Formula & Space group & System & Theory & Remark & Result \\
\hline
Cu3IrAl8 & Pm-3m, no. 221 & - & HSE06 & - & mean density of states in a window of roughly ±0.4 eV centred on EF 0.351 states/eV per atom; modulus of rigidity (Hill average) 52.21 GPa; Young's modulus (Voigt–Reuss–Hill average) 134.3 GPa; C11 155.3 GPa; C12 79.62 GPa; C44 64.80 GPa \\
Ga & R-3m, no. 166 & - & LDA & - & mean density of states in a window of roughly ±0.4 eV centred on EF 0.279 states/eV per atom \\
Sn2Re2Se5Te3 & P3m1, no. 156 & - & vdW-DF-C09 & doubtful: the average over energy may be far from the value at the Fermi level itself, and can even change the other way & mean density of states in a window of roughly ±0.4 eV centred on EF 0.568 states/eV per atom \\
CoNiAl12 & P-1, no. 2 & ε_[001] = -1.2%, uniaxial & r2SCAN & - & mean density of states in a window of roughly ±0.4 eV centred on EF 0.387 states/eV per atom \\